{"compound": "Rb4Pd3Ni3S8", "space_group": "C2", "system": "Ga substituting for Ni (site 3 of 3), 1 in 6", "method": "DFT-r2SCAN", "theoretical widest gap near the Fermi level [eV]": 0.391, "theoretical gap between filled and empty levels [eV]": 0.391}
{"compound": "SnPb₂O₃", "space_group": "P2₁/m, No. 11", "system": "Liᵢ⁰, 24-atom supercell", "method": "DFT-PBE", "theoretical widest gap near the Fermi level [eV]": 0.203, "theoretical gap between filled and empty levels [eV]": 0.000}
{"compound": "In (indium metal)", "space_group": "Im3̄m, No. 229", "system": "(110) surface plane, film 16.2 angstroms in thickness", "method": "DFT-PBE", "mean distance to the nearest neighbour [Å]": 3.285, "distance between the film's outermost nuclei [Å]": 13.50, "shortest distance between two atoms [Å]": 3.284}
{"compound": "NbTiCN", "space_group": "R3m, No. 160", "method": "DFT-PBEsol", "density of states within about 0.2 eV of the Fermi level [states/eV per atom]": 0.349}
{"compound": "FeSrNO₂", "space_group": "P4/mmm, No. 123", "method": "DFT-PBE", "lattice constant a [Å]": 4.002}
{"compound": "CuCoSi₂", "space_group": "Pmc2₁, No. 26", "system": "Pt_Co, 12.5% Pt substitution", "method": "DFT-r2SCAN", "density of states within about 0.4 eV of the Fermi level [states/eV per atom]": 0.299}
{"compound": "NiFe₂Ru (110)", "space_group": "P4/mmm, No. 123", "system": "film 4.2 angstroms in thickness", "method": "DFT-PBE", "net magnetic moment [μB per atom]": 1.88}
{"compound": "In₃AsSb₂ (010)", "space_group": "Imm2, No. 44", "system": "film 20.3 angstroms in thickness", "method": "PBE+D3(BJ)", "remark": "doubtful: it includes the strain energy of another functional's geometry", "surface energy [J/m²]": 0.55}
{"compound": "AlGa₂P₃ (010)", "space_group": "Imm2, No. 44", "system": "film 11.7 angstroms in thickness", "method": "PBE+D3(BJ)", "ionization potential [eV]": 5.50}
{"compound": "wurtzite indium(III) antimonide (112̄0)", "system": "film 9.4 angstroms in thickness", "method": "DFT-PBEsol", "theoretical smallest direct gap [eV]": 0.952, "measured": "bulk InSb (sphalerite, F-43m): band gap = 0.18 eV (at Γ)"}
{"compound": "SnGeSe₄", "space_group": "I4̄, No. 82", "system": "V_Ge⁰, biaxial ε∥ = +0.8% on (001), 30 atoms/cell", "method": "DFT-HSE06", "theoretical widest gap near the Fermi level [eV]": 2.123, "theoretical gap between filled and empty levels [eV]": 2.123}
{"compound": "TiNbO4", "space_group": "Cmmm", "system": "(100) surface, 10.0 Å film", "method": "DFT-r2SCAN", "remark": "doubtful: the average over energy may be far from the value at the Fermi level itself, and can even change the other way", "density of states within about 0.2 eV of the Fermi level [states/eV per atom]": 0.380}
{"compound": "Zn₃CdMg₂Te₆", "space_group": "P3m1, No. 156", "system": "V_Mg⁰ (site 1 of 2), 36-atom supercell", "method": "DFT-PBEsol", "mean outward shift of the defect site's first shell of neighbours [Å]": -0.304, "largest shift of a host atom [Å]": 0.335}
{"compound": "Ga2AlAs3", "space_group": "P3m1", "system": "(11-20) surface, 4.1 Å film", "method": "DFT-PBE", "ionization potential [eV]": 5.37}
{"compound": "Re₂C (101̄0)", "space_group": "P6₃/mmc, No. 194", "system": "film 5.0 angstroms in thickness", "method": "DFT-PBEsol", "density of states within about 0.2 eV of the Fermi level [states/eV per atom]": 0.657}
{"compound": "Zn₄CdS₃Se₂", "space_group": "Cm, No. 8", "system": "Br_Se (site 2 of 2), 1-in-6 replacement", "method": "DFT (LDA)", "remark": "doubtful", "substitution energy [eV]": 1.16}
{"compound": "Ta₆C₂N (112̄0)", "space_group": "P312, No. 149", "system": "film 8.1 angstroms in thickness", "method": "DFT-r2SCAN", "work function [eV]": 3.72}
{"compound": "Cu₂SeO₅", "space_group": "C2/m, No. 12", "method": "revPBE+D3(BJ)", "net magnetic moment [μB per atom]": 0.00}
{"compound": "LaSbOSe₂", "space_group": "P4/nmm, No. 129", "method": "MACE-MPA-0 (machine-learned potential)", "lowest optical phonon at the zone centre (negative if imaginary) [cm⁻¹]": -51.81}
{"compound": "Cu₃In₂YO₆ (010)", "space_group": "C2/m, No. 12", "system": "film 5.1 angstroms in thickness", "method": "DFT-PBEsol", "mean distance to the nearest neighbour [Å]": 1.878, "distance between the film's outermost nuclei [Å]": 3.340, "shortest distance between two atoms [Å]": 1.778}
{"compound": "TiHf₄N₅", "space_group": "I4/mmm, No. 139", "system": "Zr_Hf (site 2 of 2), 1-in-20 replacement", "method": "DFT-r2SCAN", "substitution energy [eV]": -0.05}
{"compound": "LaI (lanthanum monoiodide)", "space_group": "P6₃/mmc, No. 194", "system": "(112̄0) surface plane, film 8.0 angstroms in thickness", "method": "DFT-PBE", "density of states within about 0.2 eV of the Fermi level [states/eV per atom]": 1.016}
{"compound": "CuGaAl", "space_group": "F-43m", "system": "neutral Cu vacancy, 24-atom cell, from the pure elements", "method": "DFT-PBE", "remark": "doubtful: it includes the strain energy of another functional's geometry", "formation energy [eV]": 0.90}
{"compound": "GaAlSbBi", "space_group": "R3m", "system": "(11-20) surface, 4.5 Å film", "method": "DFT-PBEsol", "electron affinity [eV]": 3.82}
{"compound": "full-Heusler Co₂MnSi", "system": "Ga_Co, 1-in-16 replacement", "method": "DFT-PBEsol", "density of states within about 0.4 eV of the Fermi level [states/eV per atom]": 0.397, "spin polarisation near the Fermi level [%]": 43.40, "net spin moment of the cell [μB]": 40, "largest spin moment on one atom [μB]": 2.997}
{"compound": "T′-phase lanthanum copper oxide (100)", "system": "film 6.0 angstroms in thickness", "method": "DFT-PBEsol", "remark": "doubtful", "density of states within about 0.2 eV of the Fermi level [states/eV per atom]": 0.255}
{"compound": "GeSi₂C₂Sn", "space_group": "I4̄m2, No. 119", "system": "V_Si⁰, 30-atom supercell", "method": "DFT-r2SCAN", "largest shift of a host atom [Å]": 0.489}
{"compound": "Zn₄BeSe₅", "space_group": "I4̄m2, No. 119", "method": "PET-OMat-S (machine-learned potential)", "shear modulus (Hill average) [GPa]": 30.28, "Young's modulus (Hill average) [GPa]": 77.57, "elastic constant C11 [GPa]": 105.1, "elastic constant C12 [GPa]": 25.20, "elastic constant C13 [GPa]": 46.21, "elastic constant C33 [GPa]": 85.71}
{"compound": "Ta2WCN2", "space_group": "Amm2", "method": "DFT-r2SCAN", "remark": "doubtful", "density of states within about 0.4 eV of the Fermi level [states/eV per atom]": 0.126}
{"compound": "VMnN", "space_group": "I41md", "method": "PET-OMat-S (machine-learned potential)", "formation energy [eV per atom]": -0.57}
{"compound": "SnHfO3", "space_group": "R-3", "system": "sheet, 2 layers", "method": "GLLB-SC", "theoretical smallest direct gap [eV]": 5.149}
{"compound": "AlCo₂Si₂ (112̄0)", "space_group": "P3̄m1, No. 164", "system": "film 7.8 angstroms in thickness", "method": "DFT-PBEsol", "density of states within about 0.2 eV of the Fermi level [states/eV per atom]": 0.544}